First-principles data

NdRu₄P₁₂ skutterudite; DFT (r2SCAN); mean Bader effective charge QB of Nd: 1.78 e; mean Bader effective charge QB of Ru: 0.05 e; mean Bader effective charge QB of P: -0.17 e
tetragonal TiRh; DFT (r2SCAN); mean Bader effective charge QB of Ti: 1.42 e; mean Bader effective charge QB of Rh: -1.42 e
ScB₁₂H₁₂ in C2/c; DFT (r2SCAN); mean Bader effective charge QB of Sc: 1.59 e; mean Bader effective charge QB of B: 0.49 e; mean Bader effective charge QB of H: -0.63 e
Sc₂HfN₃ in P3̄m1; DFT (r2SCAN); mean Bader effective charge QB of Sc: 1.82 e; mean Bader effective charge QB of Hf: 2.18 e; mean Bader effective charge QB of N: -1.94 e
C₁₄H₆CuN₇ in C222₁; r²SCAN+rVV10; mean Bader effective charge QB of Cu: 0.95 e; mean Bader effective charge QB of C: 0.54 e; mean Bader effective charge QB of N: -1.31 e; mean Bader effective charge QB of H: 0.12 e
Co₇Ni₂ in P3̄1m; DFT (r2SCAN); mean Bader effective charge QB of Co: 0.04 e; mean Bader effective charge QB of Ni: -0.15 e
MgCoGaO₄ in P4₁22; r²SCAN+U; mean Bader effective charge QB of Mg: 1.75 e; mean Bader effective charge QB of Co: 1.52 e; mean Bader effective charge QB of Ga: 1.93 e; mean Bader effective charge QB of O: -1.30 e
CaUSbO₂ in I4mm; DFT (r2SCAN); mean Bader effective charge QB of Ca: 1.53 e; mean Bader effective charge QB of U: 2.30 e; mean Bader effective charge QB of Sb: -1.22 e; mean Bader effective charge QB of O: -1.31 e
LuSI in Pmmn; r²SCAN+rVV10; mean Bader effective charge QB of Lu: 1.97 e; mean Bader effective charge QB of S: -1.34 e; mean Bader effective charge QB of I: -0.64 e
Ge₃Te₄ in C2/m; r²SCAN+rVV10; mean Bader effective charge QB of Ge: 0.43 e; mean Bader effective charge QB of Te: -0.32 e
Tl₄V₃F₁₀ in I4/mmm; r²SCAN+U; mean Bader effective charge QB of Tl: 0.87 e; mean Bader effective charge QB of V: 1.62 e; mean Bader effective charge QB of F: -0.83 e
CuNb₄Te₂Se₆ in C2/m; r²SCAN+rVV10; mean Bader effective charge QB of Cu: 0.53 e; mean Bader effective charge QB of Nb: 1.37 e; mean Bader effective charge QB of Te: -0.50 e; mean Bader effective charge QB of Se: -0.84 e
As₂Se in P3̄m1; r²SCAN+rVV10; mean Bader effective charge QB of As: 0.21 e; mean Bader effective charge QB of Se: -0.42 e
TlIrO₃ in R3̄; r²SCAN+rVV10; mean Bader effective charge QB of Tl: 0.85 e; mean Bader effective charge QB of Ir: 1.96 e; mean Bader effective charge QB of O: -0.94 e
Hf₄SnC₂Te in P6̄m2; DFT (r2SCAN); mean Bader effective charge QB of Hf: 1.69 e; mean Bader effective charge QB of Sn: -1.01 e; mean Bader effective charge QB of C: -2.29 e; mean Bader effective charge QB of Te: -1.16 e
Na₃Fe₂(PO₄)₃ in C2/c; r²SCAN+U; mean Bader effective charge QB of Na: 0.90 e; mean Bader effective charge QB of Fe: 2.07 e; mean Bader effective charge QB of P: 3.89 e; mean Bader effective charge QB of O: -1.54 e
Ba2Cu(PO4)2 in C2/m; DFT (r2SCAN); mean Bader effective charge QB of Ba: 1.68 e; mean Bader effective charge QB of Cu: 1.24 e; mean Bader effective charge QB of P: 3.85 e; mean Bader effective charge QB of O: -1.54 e
YWFe₁₁ in Imm2; DFT (r2SCAN); mean Bader effective charge QB of Y: 1.67 e; mean Bader effective charge QB of W: 0.16 e; mean Bader effective charge QB of Fe: -0.17 e
Sc₂NiPtGa₄ in Amm2; DFT (r2SCAN); mean Bader effective charge QB of Sc: 1.58 e; mean Bader effective charge QB of Ni: -0.89 e; mean Bader effective charge QB of Pt: -1.75 e; mean Bader effective charge QB of Ga: -0.13 e
C₁₄H₁₅N₃O in P2₁; r²SCAN+rVV10; mean Bader effective charge QB of C: 0.25 e; mean Bader effective charge QB of H: 0.11 e; mean Bader effective charge QB of O: -1.30 e; mean Bader effective charge QB of N: -1.29 e
Dy₃CuSnSe₇ in P6₃; DFT (r2SCAN); mean Bader effective charge QB of Dy: 1.91 e; mean Bader effective charge QB of Cu: 0.27 e; mean Bader effective charge QB of Sn: 1.29 e; mean Bader effective charge QB of Se: -1.04 e
CsNaPdBi2 in Cmcm; r²SCAN+rVV10; mean Bader effective charge QB of Cs: 0.67 e; mean Bader effective charge QB of Na: 0.82 e; mean Bader effective charge QB of Pd: -0.57 e; mean Bader effective charge QB of Bi: -0.46 e
Mg₃Pd₅ in Cmmm; DFT (r2SCAN); mean Bader effective charge QB of Mg: 1.59 e; mean Bader effective charge QB of Pd: -0.96 e
ZnTiSb(PO4)3 in R3c; DFT (r2SCAN); mean Bader effective charge QB of Zn: 1.48 e; mean Bader effective charge QB of Ti: 2.42 e; mean Bader effective charge QB of Sb: 2.15 e; mean Bader effective charge QB of P: 3.88 e; mean Bader effective charge QB of O: -1.47 e
LiLaSiO₄ in P2₁/c; DFT (r2SCAN); mean Bader effective charge QB of Li: 0.91 e; mean Bader effective charge QB of La: 2.21 e; mean Bader effective charge QB of Si: 3.30 e; mean Bader effective charge QB of O: -1.60 e
Na₄ZnP₆O₁₈·6H₂O in P1̄; DFT (r2SCAN); mean Bader effective charge QB of Na: 0.90 e; mean Bader effective charge QB of Zn: 1.46 e; mean Bader effective charge QB of H: 0.63 e; mean Bader effective charge QB of P: 3.87 e; mean Bader effective charge QB of O: -1.49 e
CaSe₂ in C2/c; r²SCAN+rVV10; mean Bader effective charge QB of Ca: 1.51 e; mean Bader effective charge QB of Se: -0.75 e
TlAs₄F₁₃ in I4̄; DFT (r2SCAN); mean Bader effective charge QB of Tl: 0.95 e; mean Bader effective charge QB of As: 2.08 e; mean Bader effective charge QB of F: -0.71 e
BaMgPt₂Ga₂ in P3̄m1; DFT (r2SCAN); mean Bader effective charge QB of Ba: 1.31 e; mean Bader effective charge QB of Mg: 1.62 e; mean Bader effective charge QB of Pt: -1.65 e; mean Bader effective charge QB of Ga: 0.18 e
SrY₇ in Fm3̄m; DFT (r2SCAN); mean Bader effective charge QB of Sr: 0.91 e; mean Bader effective charge QB of Y: -0.08 e
Y4MgFe in C2/m; DFT (r2SCAN); mean Bader effective charge QB of Y: 0.83 e; mean Bader effective charge QB of Mg: -1.17 e; mean Bader effective charge QB of Fe: -2.13 e
ScGaAl2 in P4/mmm; DFT (r2SCAN); mean Bader effective charge QB of Sc: 1.29 e; mean Bader effective charge QB of Ga: -1.13 e; mean Bader effective charge QB of Al: -0.08 e